{"compound": "TiWS2Te2", "space_group": "P-6m2", "method": "optPBE-vdW", "remark": "doubtful: the cells may be in different spin or electronic states, so their differences needn't come from the stated change", "magnetization M [μB/atom]": 0.0}
{"compound": "ScPdCu2Ni2", "space_group": "Imm2", "method": "SCAN+rVV10", "atomic volume [A^3/atom]": 13}
{"compound": "In2GaAl3As6", "space_group": "P-4m2", "system": "on the lattice of In2GaAl3Sb6", "method": "AK13", "calculated lowest direct band-gap energy E_dir [eV]": 0.273}
{"compound": "V2MoP3", "space_group": "R32", "method": "DFT-LDA", "electronic density of states near the Fermi level (within about 0.4 eV) [states/eV per atom]": 0.475, "MoP–VP mixing energy (P-6m2 endmembers as reference) [meV/atom]": -11.29}
{"compound": "Mg3Mn3Se4Te2", "space_group": "P3m1", "method": "AM05+U", "remark": "not the ground state", "largest local magnetic moment (spin contribution) [μB]": 4.583}
{"compound": "Zr2MgIn", "space_group": "Cmmm", "method": "r2SCAN meta-GGA", "electron-phonon mass enhancement parameter λ": 0.287, "mean free path of electrons at 300 K [nm]": 7.432}
{"compound": "SrYAl4", "space_group": "I-4m2", "method": "r2SCAN meta-GGA", "formation enthalpy [eV/atom]": -0.3}
{"compound": "LiAgS", "space_group": "Cmme", "method": "MACE-MPA-0 (machine-learned potential)", "Hill shear modulus [GPa]": 13.11, "polycrystalline Young's modulus (Hill) [GPa]": 35.17, "isotropic Poisson ratio (VRH)": 0.342, "polycrystalline longitudinal elastic wave velocity v_l [km s⁻¹]": 3.642, "polycrystalline transverse sound velocity [km s⁻¹]": 1.787, "Θ_D (elastic) [K]": 220.8}
{"compound": "Sr8N4Se", "space_group": "F-43m", "method": "PET-OMat-S (machine-learned potential)", "atomic volume [A^3/atom]": 29}
{"compound": "MgAu2Al", "space_group": "P4/mmm", "method": "PET-OMAD-S (machine-learned potential)", "Hill shear modulus [GPa]": 27.13, "polycrystalline Young's modulus (Hill) [GPa]": 74.91, "elastic tensor component C11 [GPa]": 162.2, "elastic tensor component C12 [GPa]": 55.75, "elastic tensor component C13 [GPa]": 97.19, "elastic tensor component C33 [GPa]": 116.3}
{"compound": "VPd2", "space_group": "Immm", "system": "-2.4% uniaxial strain along [001], other dimensions held", "method": "PET-MAD-S 1.6 (machine-learned potential)", "remark": "without LO-TO splitting", "highest optical phonon frequency at Γ [cm⁻¹]": 242}
{"compound": "Sb2S2Se", "space_group": "R-3m", "system": "-0.75% biaxial strain in the (0001) plane", "method": "HSE06+D3", "unit-cell parameter a [angstrom]": 3.878, "unit cell dimension c [angstrom]": 28.94, "density [g/cm³]": 5.109, "average nearest-neighbour interatomic distance [angstrom]": 2.705, "shortest Se–neighbor distance in the first coordination shell [angstrom]": 2.950, "longest Se–neighbour distance in the first coordination sphere [angstrom]": 2.950}